When Sr₂FeRuO₆ (space group Fm3̄m, No. 225) is calculated with WC, the volume is 11.8 Å³ per atom.